DFT results

r2SCAN with semicore states predicts that a Ga atom (bonded to 4 O at 1.79 to 1.89 Å) in amorphous InGaZnO4 (defect-free, melt-quenched sample 7) (remark: such values missed their lab check; a learned potential made the glass) has a NQCC C_Q for Ga-71 of -19.2 MHz.
HSE06 on r2SCAN geometries gives a Ga atom (bonded to 4 O; 3.45 Å from the defect) at an O vacancy holding one H (charge -1; as H on metal; the missing O was bonded to 3 Ga; nearest metals Ga at 1.5 Å, Ga at 1.7 Å, Ga at 2.2 Å, Ga at 2.9 Å and Ga at 3.4 Å) in amorphous Ga2O3 (remark: such values missed their lab check; a learned potential made the glass; metals trap two of the electrons, and in HSE06 such forms are almost never as stable as charge +1; includes a lasting rearrangement of the glass) a NQCC C_Q for Ga-71 of -23.6 MHz.